Si(100)-(2×1) slab with one NH2 at the same end of every dimer in a row and one H at the opposite end, O atom (in O2Ru; bonded to Ru, and to Si of the surface) of reacted RuO4 (split into ORu (on Si) and 3 × O (on Si)), adsorbed at a surface density of 0.85 × 10¹⁴ per cm² | r2SCAN+rVV10 (remark: other products may be lower) | bond distance R(O–Ru): 2.13 angstrom | O–Si bond length to the surface: 1.63 angstrom | Δz above the uppermost heavy atom of the adsorbate-free surface: -0.8 angstrom
CuZn (Pm-3m) | DFT-r2SCAN | Cu Bader charge (8 Zn, 6 Cu coordination): -0.19 e | Zn Bader charge (8 Cu, 6 Zn coordination): 0.19 e